Simulation summary

Within DFT (LDA), antipolar o-HfO2 (Pbca) with uncompensated V_O on 1.56% of O sites (sharing the in-plane lattice of the polar phase's (111) film at 0% biaxial strain, in the orientation where its own energy is lowest, Hf32O63 computational cell) (remark: not checked against measurements) is found to have a shortest lattice parameter of the pseudocubic cell of 4.958 Å, an intermediate-length cell edge in the pseudocubic setting of 4.991 Å and a longest pseudocubic lattice parameter of 5.179 Å.

Within rev-vdW-DF2, MoF6* on F-precovered Mo(110), 7.1 F nm⁻² (in-plane cell area 1.12 nm²) (remark: the layer rearranges into a higher form than its reference, and a lower one may exist; an adsorbed state may be short-lived) is found to have a Bader charge on the adsorbate (net) of -1.16 e, an adsorption-induced work function change of 0.41 eV and a highest harmonic vibrational frequency of the adsorbate of 672 1/cm.

Within ωB97X-D3(BJ), the transition state for the gas-phase ligand-exchange reaction BCl3 + SiH2I2 → BCl2I + SiH2ClI (along the singlet reaction coordinate) is found to have an absolute value of the imaginary frequency of 126 1/cm and a sum of Hirshfeld atomic charges Σq over the fragment from reactant 1 of -0.14 e.

Within optB88-vdW//r2SCAN+rVV10, N,N-dimethylaniline adsorbed on bare Ru(0001) (1.01 nm² cell) (remark: not checked against measurements) is found to have an energy of molecular adsorption, with negative values meaning bound of -2.86 eV.

An unsupported (001) film with a thickness of 0.64 nm, made of titanium trialuminide (Al3Ti) (I4/mmm, tetragonal) (D022 structure, 3 atomic layers, both faces Al-terminated) was studied in PBEsol on rescaled r2SCAN geometries (remark: not checked against measurements), where its E − E_bulk per atom (0 K, μ of excess atoms set to that of metallic Al) equals 0.414 eV per atom and its excess energy per unit nominal surface area at 0 K with metallic aluminum as the reference for surplus atoms equals 1.37 J/m^2.

Within ωB97X-D3(BJ), gaseous W(CO)3(NH3) (name: amminetricarbonyltungsten) is found to have an energy of zero-point vibrations of 1.740 eV.

gaseous ScF (name: scandium monofluoride) was studied in ωB97M-V//ωB97X-D3(BJ) (remark: spin-contaminated; not a one-electron transition, so may not be a spectrum's first strong band), where its Sc(4s) character of the hole left by vertical ionisation equals 74 %, its Sc(3d) character of the hole left by vertical ionisation equals 17 %, its ionized-orbital character not attributable to occupied free-atom shells (vertical ionization) equals 10 % and its hole-orbital RMS radius (vertical ionisation) equals 1.9 Å.

Within scalar-relativistic Hartree-Fock, the gold–lead neutral-atom pair in isolation (lowest potential curve found, separated-atom asymptote set to zero) (remark: not checked against measurements) is found to have a pair potential V(r) at r = 0.45 Å of 8380.9 eV, a pair potential V(r) at r = 0.5 Å of 5844.8 eV, a pair potential V(r) at r = 0.6 Å of 3096.2 eV, a pair potential V(r) at r = 0.7 Å of 1764.0 eV, a pair potential V(r) at r = 0.8 Å of 1047.0 eV and a pair potential V(r) at r = 0.9 Å of 643.5 eV.

Within DFT (r2SCAN), antipolar orthorhombic (Pbca) Hf0.5Zr0.5O2 doped with 6.25 cat.% Sc, charge-compensated by oxygen vacancies on 1.56% of the O sites (film constrained in plane to the (001) net of the polar phase, biaxially strained by -2%, own lowest-energy orientation, alloy modeled by one Hf15Zr15Sc2O63 SQS) (remark: not checked against measurements) is found to have a shortest lattice parameter of the pseudocubic cell of 4.950 Å, an intermediate-length cell edge in the pseudocubic setting of 5.152 Å and a longest pseudocubic lattice parameter of 5.254 Å.

the gas-phase dissociation TeH(OMe) → Te(OMe) + H was studied in ωB97M-V//ωB97X-D3(BJ) (remark: not checked against measurements), where its BDE(0 K) equals 2.59 eV.

the aqueous cleavage of the Si-Ge bond of Si(GeH3)(OH)2-GeH3 (a cluster model of SiGe) by H2F3⁻ (3 further explicit waters, etchant at 1 mol/L, associative path) was studied in ωB97M-V/SMD//B3LYP-D4 (remark: this method missed its lab check), where its reactant complex (RC) electronic energy relative to infinitely separated reactants equals -54.1 kJ/mol, its electronic energy change from the isolated reactants to the first TS (silicon–fluorine bond formation and hydrogen transfer) equals -17.4 kJ/mol, its electronic energy of formation of the first intermediate (adduct) from the isolated reactants equals -59.6 kJ/mol, its electronic energy of the second saddle point (2 H transferred) relative to the separated-reactant asymptote equals -23.9 kJ/mol, its relative electronic energy of the second intermediate (adduct, separated reactants set to zero) equals -41.0 kJ/mol and its electronic energy of TS3 (Si-Ge bond cleavage) relative to the separated reactants equals -29.6 kJ/mol.

the sulfur–palladium neutral-atom pair in isolation (energies in the center-of-mass system, collision at zero impact parameter, lowest state found) was studied in scalar-relativistic CCSD(T) (remark: not checked against measurements), where its r_min at 1000 eV equals 0.551 Å and its r_min at 3000 eV equals 0.3772 Å.

Within transition-state theory on HSE06-D3(BJ)//r2SCAN+rVV10, the reaction Ge-H* + aniline → Ge-NHPh* + H2 on Si0.5Ge0.5(100)(2×1) at 1 ML H coverage (one H on each dimer atom) (A = 1.22 nm², P = 10 Pa) (remark: r2SCAN+rVV10 missed its lab check on sticking probabilities; from a constrained structure, not a true saddle; one random arrangement of the alloy; with estimated vibrations) is found to have a log10 of the site-normalised net rate (s⁻¹) at 150 °C, parallel reactions not considered of -19.7, a log10 of the site-normalised net rate (s⁻¹) at 250 °C, parallel reactions not considered of -16.1, a log10 of the site-normalised net rate (s⁻¹) at 350 °C, parallel reactions not considered of -13.6 and a log10 of the site-normalised net rate (s⁻¹) at 450 °C, parallel reactions not considered of -11.8.

Within ωB97M-V/C-PCM//B3LYP-D4, the wet-etch reaction in which liquid water breaks the Si-Si bond of silicon modeled as a Si(SiH3)(OH)2-SiH3 cluster (3 additional explicit water molecules, pure water, direct pathway without an adduct) (remark: this method missed its lab check) is found to have a Gibbs free energy barrier at 25 °C (largest rise from the reactants or any preceding minimum) of 93.7 kJ/mol and a log10(k_Eyring/s⁻¹) per bond at 25 °C in pure water of -3.6.

The reaction Ru(C6H6)(chd·H)* + H2 → RuH(C6H6)(chd·H)* + H* (with that H on an atom that held the fragment, and then RuC12H16 leaves to the gas) on amorphous SiO2 with 4.1 OH per nm², carrying the product of O-H* + Ru(C6H6)(chd) → O-Ru(C6H6)(chd·H)* (A = 1.45 nm² per cell) was studied in rev-vdW-DF2//r2SCAN+rVV10 (remark: not checked against measurements; one patch of a glass that a learned potential made; the precursor's own reaction is doubtful; the reference surface relaxed to a lower form; the slab has a lower form), where its adsorbed-product state energy with respect to the isolated reactants equals -0.05 eV, its reaction energy including product desorption, relative to the separated reactants equals 1.09 eV and its by-product desorption energy equals 1.15 eV.

Within a collision-limit estimate on CCSD(T)//PBE0-D3(BJ) with Lindemann falloff, the gas-phase reaction Al(dmap)Cl2 → Al(CH3NCH2CH(CH3)O)Cl2 + CH3 (dmap: 1-dimethylamino-2-propoxide) (remark: not checked against measurements) is found to have a log10 of an upper bound on the rate constant in s⁻¹ at 300 °C, in 100 Pa of N2 of -10.8.

Within r2SCAN-D4//ωB97X-D3(BJ), fragmentation of the vapor-phase THF complex SnCl2(C4H8O) on electron capture into a SnCl2⁻ ion and a THF molecule (thf: tetrahydrofuran) (remark: not checked against measurements) is found to have a minimum energy thermochemically required for the reaction at 0 K of -0.78 eV.

Within PBEsol on HSE06 geometries, a pair made of chlorine incorporated on the carbon sublattice and an oxygen interstitial (Cl(C)–O(i)) in 4H-silicon carbide (4H polytype, charge 0, spin 1/2, on the quasi-cubic site of C, about Cs symmetry, nucleus: Si with 4 C at 1.87 to 1.89 Å, 4.83 Å from the atom with the most spin, mean of 2 alike) is found to have a spin density integrated over the atom's Voronoi cell of 0.009 electrons.

The band of the antisymmetric deformation of SiH3 bonded to Si (2 modes per cell) at the reacting site after the step SiH4(g) → SiH3* + H* (at the two atoms of one dimer (bare Si and bare Si)) on clean Si0.25Ge0.75(001)-2×1 (2.5 nm² cell) was studied in rev-vdW-DF2 (remark: the product may have lower forms), where its intensity-weighted average harmonic wavenumber equals 902 1/cm.

Within rev-vdW-DF2, AlCl2F on Al/Co-terminated CoAl(110) (remark: some starts fell apart, so it may be short-lived) is found to have a d_min(Al–Co), adsorbate Al to surface Co of 2.35 Å, a shortest bond between an Al atom of the adsorbate and an Al atom of the surface of 2.76 Å, a d_min(Cl–Co), adsorbate Cl to surface Co of 2.37 Å, a d_min(F–Al), adsorbate F to surface Al of 1.93 Å, a longest Al-Cl bond length in the adsorbate of 2.31 Å and a length of the Al–F bond in the adsorbed state of 1.81 Å.

Nb4AlC3 MAX phase (after r2SCAN structural relaxation) was studied in DFT-PBEsol, where its ρ₀λ product along a (constant mean free path approximation) equals 18.6 ×10⁻¹⁶ Ω m², its product of bulk resistivity and electron mean free path for current along c, with constant mean free path equals 39.5 ×10⁻¹⁶ Ω m² and its ρ·λ (constant-MFP model, with ρ taken as 3/Tr σ) equals 22.6 ×10⁻¹⁶ Ω m².

Within PW6B95-D3(BJ)//ωB97X-D3(BJ), the reactant-side complex (gas-phase silylation, ScCl3 + SiHCl3 → Sc(SiCl3)Cl2 + HCl) (spin singlet) (remark: not checked against measurements) is found to have a relative enthalpy ΔH at 298 K (isolated reactants taken as zero) of -60.1 kJ/mol.

A C atom (bonded to 3 H and N; one of 2 alike) of intact adsorbed SiMe3(NMe2) on Ir(111) (clean surface) (at a coverage of 0.98/nm²) was studied in RPBE ΔSCF on r2SCAN+rVV10 geometries (remark: not checked against measurements), where its C 1s core-electron binding energy shift (ΔCEBE) from C with 3 H and one N as bonded neighbours in an isolated DMATMS molecule, adsorbate-free work function added equals -0.63 eV.

Within DFT (r2SCAN), a Ga atom (bonded to 4 O; 3.21 Å from the defect) at an O vacancy holding one H (charge -1; as H on metal; the missing O was bonded to 2 Ga and 2 Zn; nearest metals Ga at 1.1 Å, Ga at 1.7 Å, Zn at 2.5 Å, Ga at 3.2 Å and Zn at 3.4 Å) in amorphous gallium-zinc oxide (2:1 Ga:Zn) (remark: such values missed their lab check; a learned potential made the glass; metals trap two of the electrons, and in HSE06 such forms are almost never as stable as charge +1; includes a lasting rearrangement of the glass) is found to have a ⁷¹Ga QCC (C_Q) of 14.3 MHz and an asymmetry parameter of the nuclear quadrupole interaction of 0.63.